Computed values

Se (Cmme) was studied in rVV10 (remark: doubtful: it relaxed to a cell whose proportions differ from the given one's by over 8%; without LO-TO splitting), where its highest zone-center phonon frequency equals 358 cm-1. Experimentally, Se (trigonal, P3121) has a highest zone-centre phonon of 237 cm⁻¹ (A1 mode, Raman scattering).
SrRhAl4Si2 (P4/mmm) was studied in rev-vdW-DF2, where its formation energy equals -0.55 eV/atom.
Within DFT-HSE06, Y3Ru2In (P4/mmm) is found to have a density of states within about 0.4 eV of the Fermi level of 0.405 states/eV per atom.
Within DFT-r2SCAN, Sr2Si3Al (P-6m2) is found to have a phonon-limited resistivity at 300 K of 46.8 μΩ cm.
Within DFT-PBEsol, LiAgS (Cmme) is found to have a transverse speed of sound in a polycrystal of 1.682 km/s and an elastic Debye temperature of 213.5 K.
ZrAuGa (F-43m) ([001] axis strained uniaxially by +1.5%) was studied in DD-PBE0, where its calculated band gap equals 0.70 eV.
Within N12, La4PAsSb2 (P2/m) is found to have a calculated band gap of 0.00 eV.
Within optB86b-vdW, Ta2Al5Co (Cmmm) (remark: not the ground state) is found to have a net magnetic moment of 0.29 μB/atom.
Within r2SCAN0, KTaO3 (Pm-3m) (+1.2% shear strain between [110] and [001]) is found to have a calculated band gap of 4.56 eV. When unstrained KTaO3 (perovskite, Pm-3m) is measured, the band gap is 3.6 eV.
Nb4Si3GeTe4 (I-42m) was studied in rVV10, where its formation energy equals -0.36 eV/atom.
Within DFT-HSE06, Ag4Al (Immm) (at 10 GPa) is found to have a lowest optical phonon at the zone centre (negative if imaginary) of 66.48 cm⁻¹.
Al4P3N (P-43m) was studied in DFT-PBEsol, where its hole mass (harmonic mean over directions) equals 0.401 m_e, its shear modulus (Hill average) equals 54.60 GPa, its Young's modulus (Hill average) equals 139.4 GPa, its highest zone-centre vibration of the computed cell equals 515.8 cm⁻¹, its energy of mixing from AlP and AlN in the F-43m structure equals 169.3 meV/atom and its Poisson's ratio (Hill average) equals 0.277.